Computed values

We ran PBEsol+U on a Ni atom occupying a Te lattice site (Ni_Te) in TeO2 [#19] (with 25% nickel) and found that its net μ_spin per cell is 2 μB and its maximum local spin moment is 1.794 μB.
We ran GGA-PBEsol on the (100) surface plane of La2Mn2O3Se2 [#139] (6.0 Å thick) (remark: not the ground state) and found that its average nearest-neighbor distance ⟨dNN⟩ is 2.263 Å, its film thickness measured between the outermost atomic centers is 4.128 Å and its shortest interatomic distance is 2.003 Å.
When the (001) surface of AgNO3 [P21212] (5.1 Å film) is calculated with GGA-PBEsol, the surface formation energy is 0.16 J/m².
When an Al atom occupying a Sn lattice site (Al_Sn) (next to 3 Se and 3 Te) in Pb5Sn2Se2Te5 [#8] (1/6 substitution) is calculated with r²SCAN, the cell length a is 7.796 Å, the b lattice parameter is 4.507 Å, the cell parameter along the c axis is 25.83 Å, the average nearest-neighbor distance at the 6-coordinate dopant site is 2.859 Å and the relative change in mean atomic volume is -0.896 %.
When the (010) surface plane of MgInBr3 [#62] (7.8 Å thick) is calculated with r2SCAN+rVV10, the conduction band minimum below the vacuum level is 2.93 eV.
When neutral antisite Ta on the Te sublattice (Ta_Te) (site 2 of 3) in TaW3S5Te3 [#6] (24-atom cell, μi = μi(pure element)) is calculated with HSE (remark: doubtful: it includes the strain energy of another functional's geometry), the E_f is 2.69 eV.
When a (110)-oriented film of Tl5BiTe4 (ca. 9 Å thick, in the ordered crystal's own setting, outermost Tl sites occupied by Rb) is calculated with r²SCAN, the calculated direct gap Eg,dir is 1.273 eV.
When the (100) surface plane of In3BiSe [#11] (6.5 Å thick) is calculated with HSE12 (remark: doubtful: it includes the strain energy of another functional's geometry), the surface formation energy is 0.30 J/m².
When a S atom occupying a Te lattice site (S_Te) (site 1 of 3) in Sc4SiTe3 [#13] (1/12 substitution) is calculated with HSE12, the electronic density of states near the Fermi level (within about 0.4 eV) is 0.323 states/eV per atom.
We ran r²SCAN on an Ag atom occupying a Mo lattice site (Ag_Mo) in Ta3W2Mo [#65] (with 25% silver) and found that its electronic density of states near the Fermi level (within about 0.4 eV) is 0.643 states/eV per atom.
When the (010) surface of CaLaCuTe3 [P21/m] (6.4 Å film) is calculated with HSE03, the calculated VBM–CBM gap is 0.92 eV.
We ran r2SCAN+SOC on a Hf atom occupying a Mo lattice site (Hf_Mo) (next to 2 Mo and 6 V) in V3Mo4 [#148] (1/16 substitution) and found that its electronic density of states near the Fermi level (within about 0.4 eV) is 0.799 states/eV per atom.
We ran HISS on CdZn2S2Te [#156] and found that its effective mass of electrons is 0.19 mₑ.
When a (0001) film of TaNb2Co9 (about 12 Å thick (on the ordered crystal's own axes), with Ir for the outermost Co) is calculated with r²SCAN, the work function is 5.21 eV.
We ran r²SCAN on the (010) surface plane of Sc6GeS5 [#12] (11.0 Å thick) and found that its surface formation energy is 1.11 J/m².
When MgNi4Zn [#216] is calculated with r2SCAN+rVV10, the electronic density of states near the Fermi level (within about 0.4 eV) is 0.894 states/eV per atom.
We ran r²SCAN on neutral antisite Al on the P sublattice (Al_P) (site 3 of 3) in Ga5AlP3Sb3 [#25] (24-atom cell, μi = μi(pure element)) and found that its E_f is 3.14 eV.
When a Sb atom occupying a Te lattice site (Sb_Te) (site 2 of 4) in Cd3STe2 [#1] (1/8 substitution) is calculated with optB88-vdW (remark: doubtful: it includes the strain energy of another functional's geometry), the ΔE_sub is 1.38 eV.
When a neutral Cs vacancy defect (Vac_Cs) in CsNa2SbSe4 [#121] (32-atom simulation cell) is calculated with r2SCAN+D3(BJ) (remark: doubtful: the moment doesn't fit the electron count, so bands are partly filled on this k-mesh), the net μ_spin per cell is 0.789 μB and the maximum local spin moment is 0.080 μB.
We ran r²SCAN on the (100) surface plane of Ta6Nb5 [#12] (11.7 Å thick) and found that its electronic density of states near the Fermi level (within about 0.2 eV) is 1.220 states/eV per atom.
When neutral antisite Al on the Zn sublattice (Al_Zn) in Mg2Zn3Al [#166] (24-atom simulation cell) is calculated with r²SCAN, the electronic density of states near the Fermi level (within about 0.4 eV) is 0.316 states/eV per atom.
When a Ga atom occupying a B lattice site (Ga_B) in Fe2B [#140] (with 6.25% gallium) is calculated with PBEsol+DMFT, the largest screened d-shell local moment in the paramagnetic phase is 0.932 μB and the largest instantaneous d-shell magnetic moment is 1.958 μB.
When the (11-20) surface plane of Ge2SeTe [#160] (8.2 Å thick) is calculated with HSE, the surface formation energy is 0.21 J/m².
We ran HISS on a (001)-oriented film of Sr2SbBr (≈10-Å-thick layer, film plane {100} in the underlying cubic frame, outermost Sb exchanged for As) and found that its calculated VBM–CBM gap is 1.89 eV.